Computed values

According to DFT-r2SCAN, the chalcopyrite AlGaAs2(110) surface (I-42d) (top layer AlGaAs2, then AlGaAs2) has an unoccupied surface-state depth (E_c − E_ss) of 0.52 eV and an isotropic part of the surface stress tensor (positive for tension) of 0.6 N/m.